## In₂O₃ in the Ia-3 structure with 3.12% substitution of In by Ge (9.5×10²⁰ cm⁻³), neutral dopants periodically arranged on sites of symmetry -3 with 6-fold oxygen coordination, undoped lattice constants from r2SCAN, SOC omitted
r2SCAN results
remark: the same calculation in HSE06 missed its lab check; another form is close in energy, and other methods may prefer it
calculated change in the band gap on doping (between the host-like band edges): -0.100 eV

## cubic cobalt metal (Co) in Fm3̄m, No. 225
r2SCAN on rescaled PBEsol geometries results
remark: not checked against measurements
bulk ballistic conductance per area at 300 K (along [1-21]): 1.27 ×10¹⁵ S/m²